{"formula": "SrH2S2", "sg": "P-3m1, no. 164", "case": "V_H[0] center, simulation box of 45 atoms", "xc": "r2SCAN+rVV10", "theoretical largest Eg near the Fermi energy [eV]": 2.931, "theoretical electronic gap between occupied and empty levels [eV]": 0.707}